First-principles data

| Compound | Space group | Method | Remark | Energy of mixing ΔE_mix (reference states: Ga2STe2 and Al2STe2, both in space group Imm2) [meV/atom] |
|---|---|---|---|---|
| ordered Al0.5Ga1.5STe2 | P1 | DFT-HSE06 | doubtful: it includes the strain energy of another functional's geometry | 1.054 |